Relaxed structures from a DFT study of these cases:
- N on O's site with added H near the interface of amorphous Al2O3 on amorphous In3GaZn2O8
- N on O's site near the interface of amorphous Al2O3 on amorphous In3GaZn2O8

They can include metastable forms and reference structures, such as a clean host or a free molecule. Learned potentials proposed many of the starting structures, and made any amorphous part.

A periodic cell (Al52Ga10HIn30NO157Zn20, charge +2), relaxed in r2SCAN:
271
Lattice="11 0 0 0 11 0 0 0 26.1985" pbc="T T T"
O 0.325 10.036 0.212
O 7.547 9.45 0.257
In 8.238 3.461 0.458
In 2.576 3.73 0.658
O 5.569 7.153 0.651
Zn 6.913 0.199 0.815
Zn 3.59 0.331 0.768
Ga 5.755 5.26 1.047
O 9.257 5.107 1.063
In 3.487 7.447 1.075
In 9.403 9.09 1.09
O 5.996 3.148 1.177
O 1.332 7.697 1.15
O 3.877 5.208 1.407
In 0.115 5.987 1.425
Zn 0.074 2.405 1.63
O 3.283 9.662 1.732
O 9.212 2.202 1.776
O 3.309 2.019 1.918
Zn 1.347 9.693 1.941
O 1.071 3.949 2.298
O 9.468 7.452 2.391
O 5.878 0.08 2.469
O 0.877 0.771 2.596
O 8.885 10.48 2.643
Zn 8.491 5.695 2.742
In 5.336 2.094 2.829
O 6.557 5.602 2.772
O 3.992 7.257 3.145
Zn 4.152 5.204 3.388
Ga 2.355 1.525 3.473
In 4.362 9.485 3.523
Ga 10.359 0.084 3.562
Zn 8.947 2.68 3.606
O 0.583 6.463 3.63
O 0.25 9.402 3.599
O 7.195 1.961 3.934
O 9.524 4.471 4.101
Ga 10.21 7.706 4.094
O 4.726 3.55 4.227
Zn 2.344 7.133 4.231
In 7.333 10.707 4.206
O 3.644 0.422 4.261
O 6.187 8.95 4.293
In 0.689 4.407 4.37
In 6.425 6.888 4.54
O 10.093 1.465 4.725
O 2.637 5.308 4.815
O 1.802 2.559 4.904
O 8.543 7.097 4.984
O 3.013 8.727 5.164
Zn 1.228 9.43 5.292
In 6.452 2.81 5.669
O 6.872 4.917 5.718
O 8.891 10.191 5.68
O 10.88 8.043 5.853
Zn 4.397 0.492 6.029
O 6.435 0.534 6.049
In 3.321 3.849 6.01
In 8.954 5.005 6.077
O 5.172 6.88 6.224
Zn 1.325 1.553 6.605
O 4.624 2.369 6.63
O 0.126 4.721 6.582
In 9.371 0.981 6.681
O 1.194 10.635 6.734
O 8.309 2.914 6.816
In 8.878 8.408 6.839
Zn 0.394 6.589 7.072
In 3.934 8.251 7.062
Zn 5.86 5.459 7.305
O 2.191 3.028 7.609
O 9.322 6.429 7.608
O 4.367 10.294 7.568
O 1.842 7.758 7.796
O 10.867 1.717 7.907
O 7.133 8.77 7.965
O 4.186 4.773 8.106
Ga 0.905 9.438 8.081
In 6.485 10.811 8.065
O 8.391 0.623 8.594
In 0.398 3.595 8.605
O 10.186 8.998 8.567
In 4.025 2.643 8.654
In 7.759 2.819 8.864
O 6.802 4.82 8.949
O 5.923 1.767 9.03
Zn 8.524 5.733 9.206
O 4.333 8.044 9.195
O 9.505 4.049 9.597
O 3.08 1.14 9.667
O 1.697 9.774 9.71
In 3.846 10.202 9.722
Zn 2.293 7.578 9.752
In 6.519 8.176 9.864
In 4.795 5.297 10.046
Zn 1.262 0.7 10.176
Ga 10.124 8.135 10.234
O 6.036 10.206 10.225
O 8.471 7.258 10.392
O 1.459 3.867 10.459
O 0.515 6.969 10.502
In 9.052 0.31 10.564
O 4.393 3.345 10.759
O 10.659 1.567 10.893
Zn 5.863 1.985 11.041
O 7.855 2.063 10.974
O 3.185 6.375 11.072
O 5.996 6.544 11.181
O 9.785 9.559 11.37
Ga 2.73 2.846 11.526
In 9.317 3.399 11.614
In 1.409 5.503 11.817
O 3.713 9.569 11.773
O 2.006 1.208 12.035
Zn 7.916 6.632 12.229
In 4.465 7.582 12.283
Zn 5.596 10.363 12.321
O 5.388 1.179 12.697
O 8.185 4.762 12.741
O 6.228 8.632 12.709
Ga 0.356 1.474 12.85
O 2.644 4.08 12.929
O 10.717 3.234 13.122
O 9.878 0.408 13.24
Ga 9.931 9.42 13.31
In 2.373 9.841 13.33
O 8.746 7.877 13.451
O 0.355 5.845 13.604
O 0.6 8.621 13.659
O 3.37 7.915 13.938
O 5.809 3.661 14.149
Zn 3.991 4.136 14.229
Ga 6.109 1.766 14.281
Al 7.59 4.161 14.338
Al 10.815 4.393 14.433
O 1.342 1.549 14.531
O 7.889 2.333 14.479
In 7.175 8.661 14.58
N 1.365 0.074 14.676
Al 0.642 7.197 14.706
O 6.411 10.593 14.793
O 9.287 9.795 15.113
In 9.228 0.903 15.257
O 9.315 4.476 15.362
O 7.209 5.667 15.352
H 3.987 9.944 15.528
O 4.062 5.726 15.654
Al 3.637 7.58 15.709
O 0.922 4.215 15.801
O 1.927 6.847 15.857
O 10.266 7.168 15.856
O 5.611 7.681 15.9
O 3.256 9.45 15.924
O 5.362 1.524 16.05
Al 1.362 2.462 16.106
O 3.139 3.383 16.102
Al 8.778 6.177 16.16
Al 5.711 5.826 16.337
Al 2.417 5.127 16.351
Al 1.826 10.522 16.408
Al 6.253 0.052 16.483
O 10.453 2.18 16.472
Al 9.817 8.808 16.459
O 8.151 8.035 16.711
O 7.942 0.298 16.947
O 2.05 1.142 17.014
Al 4.563 2.798 16.985
O 0.35 9.623 16.995
Al 9.507 3.535 17.197
O 5.648 4.185 17.206
O 5.511 9.754 17.418
Al 6.516 8.167 17.501
O 8.794 5.186 17.667
O 7.902 2.861 17.77
O 3.758 7.655 17.771
O 6.49 6.354 17.989
O 2.3 5.25 18.149
Al 7.137 4.464 18.151
Al 4.044 9.304 18.312
O 2.576 10.222 18.273
Al 7.883 1.236 18.429
O 4.167 2.063 18.517
Al 2.502 1.176 18.794
Al 0.846 9.607 18.752
O 1.419 2.64 18.873
Al 2.615 6.857 18.85
O 10.166 3.498 18.965
O 6.4 0.599 19.139
Al 1.147 4.356 19.239
O 1.283 7.948 19.151
O 6.795 8.504 19.246
O 10.127 9.106 19.279
O 9.305 0.94 19.42
Al 10.863 1.9 19.526
O 0.043 5.723 19.461
O 0.766 0.244 19.558
Al 7.167 6.784 19.722
Al 9.388 5.012 19.839
O 7.425 4.718 19.891
Al 10.618 7.423 19.91
Al 5.03 1.548 20.012
O 8.893 6.787 19.983
O 4.474 9.324 20.107
Al 6.325 9.965 20.282
Al 9.445 10.375 20.275
O 3.393 6.685 20.436
O 3.289 0.899 20.46
O 1.865 4.309 20.934
O 5.885 6.379 20.894
O 5.883 2.813 21.005
O 7.923 10.211 21.049
Al 4.769 7.753 21.233
O 0.396 1.939 21.276
O 5.517 0.341 21.371
Al 6.097 4.62 21.351
Al 0.92 0.217 21.485
O 2.022 9.807 21.527
Al 3.747 10.463 21.479
O 9.799 4.606 21.552
O 0.077 7.437 21.621
Al 2.939 5.522 21.678
O 10.375 10.421 21.744
O 6.11 8.78 21.927
Al 1.354 3.088 22.123
O 4.34 4.578 22.238
Al 6.487 1.639 22.335
Al 1.629 8.155 22.385
Al 0.044 5.746 22.485
O 3.575 8.195 22.537
Al 7.492 9.561 22.64
O 8.148 2.274 22.697
O 7.147 4.836 22.843
O 1.819 6.306 22.783
O 2.742 2.42 23.037
Al 8.8 4.099 22.953
O 0.578 4.049 23.328
O 3.934 10.87 23.296
O 0.998 0.437 23.416
Al 10.378 9.979 23.431
O 6.957 0.059 23.539
Al 4.129 3.395 23.544
O 8.914 8.881 23.461
O 5.559 2.361 23.709
O 9.733 5.861 23.712
Al 2.63 0.851 23.886
O 0.691 8.81 23.856
O 4.947 6.385 24.139
Al 4.099 7.868 24.187
Al 8.566 1.547 24.281
Al 6.51 5.728 24.255
Al 9.193 7.354 24.407
Al 5.368 10.763 24.351
O 9.807 0.305 24.569
O 9.313 3.343 24.607
O 7.507 7.086 24.85
O 5.346 9.054 24.803
Al 0.045 3.815 24.973
O 3.996 3.359 25.326
O 2.772 8.03 25.323
Al 0.503 0.575 25.36
O 2.318 0.587 25.558
Al 5.672 2.549 25.611
O 6.58 4.575 25.604
Al 0.976 8.376 25.615
O 7.451 1.749 25.668
O 5.169 0.722 25.841
O 10.225 7.732 25.786
Al 6.517 8.191 25.829
O 0.419 2.295 25.867
O 1.003 4.915 25.971

A periodic cell (Al52Ga10HIn30NO157Zn20, charge +5, net moment 1 μB), relaxed in r2SCAN:
271
Lattice="11 0 0 0 11 0 0 0 26.1985" pbc="T T T"
O 0.379 10.092 0.222
O 7.562 9.491 0.273
In 8.269 3.551 0.406
In 2.562 3.75 0.618
O 5.547 7.144 0.597
Zn 3.64 0.359 0.812
Zn 6.995 0.265 0.851
O 9.26 5.217 0.985
Ga 5.728 5.26 1.041
In 3.504 7.465 1.117
In 9.44 9.178 1.061
O 6.009 3.221 1.174
O 1.374 7.758 1.19
O 3.85 5.223 1.426
In 0.116 6.073 1.389
Zn 0.062 2.498 1.609
O 9.204 2.274 1.735
O 3.287 9.682 1.746
O 3.291 2.073 1.937
Zn 1.356 9.764 1.963
O 1.062 4.024 2.297
O 5.822 0.142 2.446
O 9.442 7.548 2.37
O 8.819 10.599 2.55
O 0.845 0.858 2.564
Zn 8.453 5.809 2.648
O 6.539 5.629 2.731
In 5.318 2.155 2.777
O 4.018 7.251 3.21
Zn 4.018 5.148 3.395
Ga 10.293 0.199 3.465
Ga 2.306 1.606 3.475
Zn 8.844 2.806 3.518
O 0.553 6.563 3.626
O 0.189 9.514 3.592
In 4.274 9.522 3.564
O 7.16 2.007 3.962
O 9.411 4.575 3.992
Ga 10.181 7.798 4.058
In 7.217 10.746 4.102
O 4.615 3.504 4.231
Zn 2.315 7.149 4.228
O 3.467 0.398 4.29
In 0.584 4.489 4.315
O 6.111 8.989 4.281
In 6.273 6.917 4.438
O 10.076 1.589 4.644
O 2.591 5.322 4.846
O 1.702 2.599 4.94
O 8.463 7.166 4.929
O 2.898 8.753 5.175
Zn 1.139 9.553 5.292
O 8.777 10.275 5.532
In 6.234 2.916 5.595
O 6.753 5.024 5.624
O 10.775 8.186 5.864
Zn 4.21 0.545 6.037
O 6.241 0.569 5.989
In 8.862 5.131 5.973
In 3.075 3.861 6.132
O 5.143 7.015 6.243
In 9.004 1.175 6.377
O 0.002 4.849 6.353
Zn 1.049 1.571 6.499
In 8.73 8.479 6.645
O 4.438 2.398 6.671
O 8.102 3.074 6.729
O 1.304 10.675 6.811
Zn 0.303 6.632 6.972
In 3.815 8.3 7.033
Zn 5.739 5.504 7.206
O 9.282 6.608 7.603
O 4.162 10.352 7.686
O 10.556 1.587 7.799
O 1.997 2.837 7.784
O 1.725 7.802 7.849
O 7.106 8.877 7.901
O 4.056 4.734 8.041
In 6.28 10.845 7.996
Ga 0.981 9.514 8.151
O 8.126 0.75 8.297
In 3.887 2.603 8.716
In 7.569 2.884 8.756
O 6.738 4.923 8.85
O 10.182 9.312 8.755
O 5.748 1.734 9.036
In 0.365 3.121 9.082
Zn 8.514 5.745 9.109
O 4.242 7.897 9.149
In 9.744 0.325 9.421
O 9.462 4.041 9.505
Zn 2.321 7.378 9.704
In 6.454 8.155 9.695
In 3.777 10.146 9.839
In 4.746 5.387 9.902
O 1.678 9.852 9.861
Ga 10.1 8.029 10.139
O 5.868 10.12 10.173
O 3.127 1.262 10.393
O 0.491 6.892 10.412
O 8.439 7.326 10.382
O 1.805 3.829 10.528
O 10.866 1.565 10.583
O 7.809 2.132 10.782
O 4.636 3.504 10.773
Zn 1.395 0.516 11.034
Zn 5.89 1.96 11.042
O 5.972 6.6 11.053
O 3.114 6.244 11.164
N 8.277 0.154 11.411
Ga 3.075 2.838 11.464
In 9.061 3.503 11.539
H 0.364 9.411 11.457
O 10.4 9.329 11.577
In 1.216 5.443 11.766
O 3.75 9.395 11.864
Zn 7.735 6.707 12.199
Zn 5.646 10.273 12.233
In 4.505 7.416 12.311
O 10.776 4 12.396
O 8.675 0.23 12.498
O 7.894 4.827 12.635
O 5.466 1.089 12.675
O 6.24 8.538 12.781
O 1.613 0.209 12.97
O 2.969 2.916 13.286
Ga 10.061 8.984 13.426
O 8.697 7.803 13.534
In 2.562 9.409 13.563
O 0.741 8.383 13.848
O 0.98 5.589 13.938
O 3.438 7.478 14.006
Ga 1.864 1.633 14.063
Al 10.899 4.202 14.121
O 5.854 3.587 14.208
Ga 6.181 1.69 14.266
O 8.018 2.335 14.338
Al 7.591 4.191 14.276
Zn 4.051 4.045 14.53
In 7.074 8.678 14.647
O 0.6 2.751 14.754
O 6.634 10.733 14.814
O 9.729 10.084 14.917
O 9.432 4.559 14.983
Al 0.819 7.005 14.954
O 7.267 5.643 15.379
In 9.19 1.074 15.493
O 3.05 9.365 15.603
O 1.939 0.985 15.847
O 10.256 7.244 15.834
Al 3.683 7.571 15.835
O 4.103 5.644 15.851
Al 8.958 5.987 15.967
O 5.633 7.663 15.961
O 5.392 1.577 16.089
O 1.986 6.804 16.203
O 3.042 3.382 16.31
Al 9.856 8.95 16.348
Al 5.799 5.826 16.427
Al 6.287 0.107 16.515
Al 1.994 10.382 16.49
Al 1.203 2.552 16.577
O 8.136 8.486 16.582
Al 2.433 5.117 16.689
O 10.436 2.002 16.891
O 7.976 0.342 17.025
O 0.689 4.287 17.002
O 0.401 9.705 17.019
Al 4.614 2.817 17.108
O 5.761 4.169 17.309
O 5.562 9.794 17.395
Al 9.844 3.601 17.478
O 8.942 5.159 17.534
Al 6.611 8.25 17.522
O 3.795 7.824 17.821
O 8.122 2.885 17.901
O 6.676 6.412 17.972
O 2.784 10.525 18.096
Al 7.317 4.461 18.157
O 2.587 5.296 18.433
Al 4.169 9.432 18.394
Al 7.972 1.261 18.532
O 1.502 2.386 18.514
O 4.199 2.011 18.605
Al 0.761 9.619 18.795
Al 2.731 6.971 18.956
Al 2.637 1.111 19.078
Al 1.139 4.403 19.1
O 6.473 0.607 19.197
O 10.377 3.507 19.222
O 1.375 8.052 19.198
O 6.862 8.549 19.27
O 10.139 9.123 19.352
O 9.399 0.898 19.498
Al 10.956 1.81 19.524
O 0.084 5.796 19.456
O 0.923 0.195 19.591
Al 7.247 6.82 19.736
O 7.576 4.751 19.893
Al 9.478 5.07 20.017
Al 10.674 7.454 19.979
Al 5.137 1.531 20.111
O 8.958 6.831 20.061
O 4.537 9.385 20.154
Al 6.39 9.966 20.373
Al 9.474 10.363 20.394
O 3.472 6.786 20.539
O 3.404 0.882 20.636
O 1.906 4.261 20.834
O 5.962 6.376 20.873
O 5.998 2.825 21.019
O 0.567 1.92 21.219
O 7.971 10.217 21.153
Al 6.167 4.631 21.36
Al 4.859 7.721 21.352
O 5.625 0.342 21.458
Al 0.991 0.219 21.622
Al 2.978 5.482 21.614
O 2.059 9.816 21.577
Al 3.813 10.371 21.647
O 9.873 4.655 21.672
O 0.14 7.455 21.679
O 10.436 10.447 21.827
O 6.185 8.773 21.97
Al 1.428 3.114 22.113
O 4.399 4.573 22.184
Al 6.56 1.655 22.387
Al 1.698 8.177 22.425
Al 0.134 5.776 22.585
O 3.66 8.371 22.578
O 8.222 2.269 22.72
Al 7.533 9.566 22.742
O 7.219 4.858 22.845
O 1.93 6.317 22.762
O 2.817 2.465 23.029
Al 8.831 4.062 22.99
O 0.684 4.075 23.333
O 4.004 10.931 23.391
O 1.083 0.512 23.467
Al 4.191 3.441 23.537
O 8.963 8.872 23.529
Al 10.407 9.962 23.51
O 7.041 0.086 23.63
O 5.62 2.406 23.722
O 9.874 5.872 23.85
O 0.759 8.838 23.892
Al 2.714 0.944 23.951
O 5.028 6.474 23.96
Al 6.554 5.77 24.238
Al 4.16 7.928 24.22
Al 8.595 1.526 24.317
Al 5.436 10.812 24.437
Al 9.25 7.35 24.49
O 9.869 0.323 24.61
O 9.364 3.357 24.616
O 5.411 9.094 24.835
O 7.554 7.095 24.897
Al 0.076 3.908 24.965
O 4.025 3.409 25.315
O 2.826 8.037 25.346
Al 0.566 0.646 25.384
O 2.372 0.67 25.615
Al 5.708 2.611 25.613
O 6.563 4.596 25.566
O 7.487 1.799 25.691
Al 1.046 8.426 25.651
O 10.291 7.784 25.837
O 5.211 0.792 25.893
O 0.486 2.385 25.867
Al 6.557 8.211 25.866
O 1.037 4.999 25.967

A periodic cell (Al52Ga10HIn30NO157Zn20, charge +5, net moment 1 μB), relaxed in r2SCAN:
271
Lattice="11 0 0 0 11 0 0 0 26.1985" pbc="T T T"
O 0.388 10.092 0.218
O 7.576 9.49 0.27
In 8.285 3.547 0.399
In 2.578 3.749 0.618
O 5.561 7.15 0.602
Zn 6.998 0.264 0.827
Zn 3.649 0.353 0.801
O 9.277 5.213 0.974
Ga 5.745 5.264 1.034
In 3.516 7.466 1.113
In 9.453 9.173 1.058
O 6.026 3.219 1.168
O 1.385 7.758 1.182
O 3.868 5.223 1.423
In 0.133 6.069 1.381
Zn 0.082 2.482 1.605
O 9.221 2.264 1.723
O 3.304 9.681 1.748
O 3.313 2.062 1.932
Zn 1.371 9.759 1.957
O 1.077 4.017 2.286
O 5.852 0.137 2.436
O 9.474 7.54 2.366
O 0.873 0.846 2.568
Zn 8.474 5.806 2.638
O 8.855 10.583 2.562
O 6.56 5.629 2.724
In 5.342 2.143 2.766
O 4.038 7.253 3.207
Zn 4.048 5.145 3.39
Ga 10.326 0.187 3.476
Ga 2.341 1.588 3.474
Zn 8.868 2.797 3.505
O 0.585 6.557 3.623
O 0.222 9.503 3.602
In 4.296 9.511 3.567
O 7.184 1.996 3.961
O 9.435 4.569 3.977
Ga 10.214 7.79 4.058
In 7.251 10.737 4.093
O 4.633 3.49 4.22
Zn 2.344 7.143 4.239
O 3.508 0.391 4.303
In 0.611 4.483 4.303
O 6.143 8.99 4.263
In 6.311 6.923 4.432
O 10.093 1.585 4.642
O 2.624 5.312 4.835
O 1.728 2.589 4.926
O 8.5 7.17 4.924
O 2.943 8.736 5.2
Zn 1.183 9.539 5.291
In 6.246 2.925 5.577
O 6.772 5.026 5.599
O 8.803 10.27 5.55
O 10.818 8.169 5.874
O 6.3 0.574 6.019
In 8.888 5.123 5.956
Zn 4.257 0.524 6.055
In 3.091 3.846 6.124
O 0.033 4.831 6.34
O 5.237 7.056 6.263
In 8.977 1.187 6.356
Zn 1.065 1.557 6.473
O 4.467 2.384 6.677
O 8.109 3.09 6.711
In 8.779 8.461 6.657
O 1.356 10.666 6.809
Zn 0.345 6.605 6.979
In 3.853 8.272 7.067
Zn 5.774 5.503 7.193
O 9.299 6.562 7.586
O 10.562 1.58 7.743
O 4.223 10.337 7.717
O 2.007 2.825 7.776
O 1.779 7.755 7.857
O 4.073 4.739 7.987
O 7.208 8.91 7.956
In 6.329 10.845 8.025
Ga 1.04 9.469 8.117
O 8.13 0.838 8.347
In 3.895 2.631 8.71
In 7.547 2.903 8.736
O 10.255 9.271 8.732
O 6.738 4.913 8.853
O 5.762 1.77 9.102
In 0.363 3.077 9.075
Zn 8.509 5.75 9.106
O 4.323 7.818 9.154
In 9.802 0.281 9.333
O 9.386 3.961 9.509
In 6.512 8.162 9.73
In 4.671 5.491 9.847
Zn 2.305 7.542 9.801
O 1.787 9.759 9.821
In 3.846 10.219 9.88
Ga 10.118 8.09 10.209
O 5.934 10.139 10.195
O 3.081 1.274 10.387
O 8.478 7.285 10.393
O 10.908 1.51 10.534
O 1.739 3.894 10.495
O 0.491 6.962 10.494
O 4.533 3.577 10.734
Zn 1.353 0.348 11.046
O 7.755 2.121 11.014
Zn 5.742 2.062 11.088
O 5.98 6.582 11.052
O 3.097 6.301 11.178
N 8.896 10.258 11.2
Ga 2.969 2.863 11.424
H 7.959 1.276 11.474
In 9.06 3.601 11.561
O 10.143 9.45 11.602
In 1.218 5.494 11.795
O 3.804 9.415 11.876
Zn 7.722 6.752 12.231
O 8.391 10.766 12.22
In 4.534 7.424 12.319
Zn 5.769 10.275 12.268
O 10.795 4.011 12.406
O 5.471 1.088 12.679
O 7.863 4.851 12.65
O 6.292 8.5 12.781
O 1.61 0.203 12.977
O 2.94 2.933 13.253
Ga 10.006 9.014 13.448
In 2.53 9.387 13.522
O 8.714 7.739 13.63
O 0.695 8.378 13.807
O 0.982 5.593 13.963
O 3.427 7.475 13.99
Ga 1.864 1.635 14.053
Al 10.902 4.207 14.137
O 5.841 3.587 14.202
Ga 6.173 1.693 14.271
O 8.012 2.334 14.326
Al 7.577 4.193 14.288
Zn 4.035 4.051 14.509
O 0.587 2.74 14.747
In 7.085 8.679 14.666
O 6.607 10.725 14.81
O 9.423 4.567 14.98
Al 0.8 7.028 14.955
O 9.714 10.091 14.951
O 7.254 5.639 15.39
In 9.192 1.083 15.485
O 3.033 9.367 15.574
O 1.944 0.996 15.841
O 4.093 5.652 15.837
Al 3.673 7.583 15.82
O 10.263 7.254 15.872
Al 8.95 6.008 15.959
O 5.625 7.669 15.959
O 5.387 1.583 16.087
O 1.981 6.823 16.195
O 3.036 3.391 16.293
Al 5.783 5.833 16.427
Al 9.852 8.957 16.379
Al 6.278 0.111 16.513
Al 1.995 10.388 16.474
Al 1.199 2.556 16.567
O 8.131 8.487 16.605
Al 2.422 5.13 16.67
O 10.432 2.01 16.891
O 7.967 0.356 17.014
O 0.683 4.295 16.981
O 0.407 9.716 17.018
Al 4.605 2.828 17.098
O 5.751 4.177 17.308
O 5.556 9.8 17.397
Al 9.841 3.616 17.467
O 8.937 5.173 17.528
Al 6.598 8.253 17.527
O 3.792 7.832 17.814
O 8.118 2.898 17.893
O 6.663 6.417 17.975
Al 7.313 4.474 18.148
O 2.781 10.533 18.087
O 2.582 5.301 18.417
Al 4.162 9.439 18.391
Al 7.97 1.272 18.521
O 1.501 2.398 18.506
O 4.196 2.021 18.597
Al 0.771 9.63 18.788
Al 2.727 6.975 18.944
Al 2.636 1.121 19.068
Al 1.14 4.409 19.093
O 6.474 0.616 19.19
O 10.377 3.518 19.211
O 1.378 8.062 19.196
O 6.855 8.553 19.273
O 10.143 9.133 19.337
O 0.088 5.805 19.449
O 9.398 0.907 19.488
Al 10.954 1.82 19.515
O 0.925 0.205 19.587
Al 7.248 6.825 19.735
O 7.576 4.763 19.887
Al 9.48 5.08 20.005
Al 10.677 7.463 19.971
Al 5.138 1.543 20.101
O 8.961 6.841 20.054
O 4.534 9.394 20.151
Al 6.391 9.977 20.366
Al 9.477 10.371 20.383
O 3.475 6.789 20.524
O 3.405 0.894 20.627
O 1.912 4.265 20.825
O 5.965 6.386 20.877
O 6.002 2.834 21.012
O 7.975 10.222 21.143
O 0.567 1.929 21.211
Al 4.858 7.734 21.336
Al 6.172 4.639 21.356
O 5.626 0.354 21.45
Al 0.995 0.227 21.613
Al 2.983 5.488 21.604
O 2.066 9.824 21.572
Al 3.817 10.387 21.636
O 9.879 4.662 21.66
O 0.142 7.465 21.672
O 10.44 10.452 21.817
O 6.181 8.786 21.965
Al 1.434 3.119 22.105
O 4.403 4.582 22.179
Al 6.566 1.665 22.378
Al 1.704 8.182 22.417
Al 0.136 5.781 22.573
O 3.661 8.363 22.573
O 8.228 2.277 22.713
Al 7.537 9.57 22.732
O 7.225 4.864 22.841
O 1.931 6.32 22.751
O 2.823 2.473 23.024
Al 8.842 4.075 22.986
O 0.686 4.079 23.325
O 4.01 10.934 23.382
O 1.09 0.521 23.457
Al 4.197 3.45 23.533
O 8.966 8.874 23.519
Al 10.41 9.962 23.498
O 7.046 0.09 23.619
O 5.626 2.414 23.715
O 9.87 5.874 23.835
Al 2.72 0.95 23.943
O 0.766 8.844 23.885
O 5.029 6.466 23.98
Al 6.561 5.771 24.235
Al 4.166 7.927 24.215
Al 8.607 1.53 24.306
Al 5.442 10.813 24.425
Al 9.255 7.352 24.481
O 9.876 0.322 24.6
O 9.376 3.357 24.61
O 5.418 9.095 24.83
O 7.561 7.097 24.892
Al 0.09 3.901 24.96
O 4.035 3.41 25.312
O 2.835 8.043 25.343
Al 0.575 0.641 25.373
O 2.381 0.664 25.606
Al 5.719 2.614 25.605
O 6.577 4.596 25.562
Al 1.054 8.428 25.643
O 7.497 1.8 25.68
O 10.3 7.783 25.825
O 5.221 0.792 25.883
O 0.497 2.378 25.861
Al 6.565 8.214 25.861
O 1.052 4.995 25.96
